According to DFT-LDA, SnPbGeBr6 in P312, trigonal has an electron effective mass of 0.33 m_e.
At the HSE06+D3(BJ) level, HfZrCl4Br4 in P2 (remark: doubtful) shows an electron effective mass of 1.59 m_e.
According to rev-vdW-DF2, NbCl4 in C2/m has an electron effective mass of 2.15 m_e.
At the GLLB-SC level, SnSeS in Pc, monoclinic shows an electron effective mass of 0.29 m_e.
At the DFT (PBEsol) level, Cs2MoOF5 in I4mm, tetragonal shows an electron effective mass of 4.96 m_e.
According to mBJ, MgCu2TiS4 in I-4, tetragonal (remark: doubtful) has an electron effective mass of 1.61 m_e.
At the HSE06 hybrid DFT level, LaAlWO6 in P312, trigonal shows an electron effective mass of 1.14 m_e.
According to optB88-vdW, CuAl2PSe2 in F222, orthorhombic has an electron effective mass of 0.22 m_e.